{"formula": "gaseous FeI2", "case": "name: iron diiodide", "xc": "ωB97M-V//ωB97X-D3(BJ)", "Fe 3d AO contribution to the excess-electron MO (optimized anion) [%]": 71, "Fe 4s AO contribution to the excess-electron MO (optimized anion) [%]": 27, "√⟨r²⟩ of the excess-electron orbital at the anion's equilibrium structure [angstrom]": 1.3}
{"formula": "free-standing 1T-ZrS₂ monolayer with Re at the Zr site", "xc": "rev-vdW-DF2", "stable charge state at midgap Fermi level [e]": 0.00}
{"formula": "bare W(110)", "case": "ordered monolayer of the carboxylic acid C7H6O2 (R-COOH → RCOO* + ½ H2, R = phenyl)", "xc": "optB88-vdW on rev-vdW-DF2 geometries", "remark": "not checked against measurements; a small difference, which magnifies errors", "grafting energy per additional molecule between grafting densities of 4.04 and 4.72 nm⁻² (negative = favourable) [eV]": -3.2}
{"formula": "wurtzite AlN with 4.17% Sr and 4.17% Ge on the cation sublattice", "case": "stress-free, one quasi-random Al44Sr2Ge2N48 cell, single domain", "xc": "r2SCAN+rVV10", "remark": "this method missed its lab check", "piezoelectric strain constant d33 [pm/V]": 5.5, "piezoelectric strain constant d31 [pm/V]": -2.2, "piezoelectric strain constant d15 [pm/V]": -3.4, "effective piezoelectric coefficient d33,f of a clamped film along c [pm/V]": 4.16}
{"formula": "reaction RuCp2* + H* → Ru(Cp)* + CpH* on Ru(0001)", "xc": "r2SCAN+rVV10//rev-vdW-DF2", "remark": "this method puts whole depositions too far uphill", "ΔE_rxn (species adsorbed separately) [eV]": -1.69}
{"formula": "Sn at the Σ13 (431)[1̄11] STGB in bcc Mo", "case": "one solute atom per 1.01 nm²", "xc": "RPBE", "remark": "only its sign in r2SCAN was checked against measurements", "Δ(2γ_int) per solute atom in the Rice-Wang model, solute in the as-cleaved position (negative = embrittling) [eV]": -1.56}
{"formula": "wurtzite AlN(0001) film sandwiched between O-terminated RuO₂(101) electrodes under short-circuit conditions", "case": "8 cation planes thick, rutile RuO2 strained to fit the film, single domain", "xc": "r2SCAN+rVV10", "remark": "not checked against measurements; an electrode reconstructed; an interface reacted", "out-of-plane electric field in the film (negative when opposite to the polarization) [MV/cm]": -8.0}
{"formula": "amorphous oxide with a metal composition of In:Ga:Zn = 2:1:3", "case": "O atom (bonded to 2 In and 2 Zn at 1.97 to 2.22 Å), defect-free, quenched sample 1", "xc": "r2SCAN with semicore states", "remark": "such values missed their lab check; a learned potential made the glass", "¹⁷O quadrupole coupling constant (C_Q) [MHz]": -2.45}